DFT results

* ZnWO4 (space group P2/c): PBEsol calculated band-gap energy 2.80 eV